| Crystal | Space group | System | Method | Mean atomic volume [Å^3/atom] |
|---|---|---|---|---|
| Fe₃Si₂ | R3̄m, No. 166 | - | OFR2 | 12.2 |
| NiFe₃Ir₃ | Cmcm, No. 63 | - | MACE-MPA-0 (machine-learned potential) | 13.0 |
| Al₃Ru₄Nb | I4/mmm, No. 139 | - | PBEsol | 13.8 |
| Sc4Mn4PbSi3 | I4mm | spins ferromagnetic | PBEsol | 16.6 |